First-principles data

Formula & Case & Theory & Remark & O 1s XPS binding energy shift (initial-state approximation) referenced to the mean of all O sites in the defect-free film [eV] & Initial-state contribution to the O 1s binding energy shift, referenced to the same atom with no defect present [eV] \\
\hline
amorphous Ga-Zn oxide (Ga:Zn = 2:1) & O atom (bonded to 2 Ga and 1 Zn; 3.18 Å from the defect) at an O vacancy (charge +2; the missing O was bonded to 2 Ga and 1 Zn; nearest metals Ga at 2.3 Å, Zn at 2.3 Å, Ga at 2.4 Å, Ga at 3.1 Å and Ga at 3.4 Å) & DFT (r2SCAN) & not checked against measurements; a learned potential made the glass; without the cell's charged background, about 0.2 eV higher per unit of positive charge; with the core hole its sign may differ & 0.14 & 0.07 \\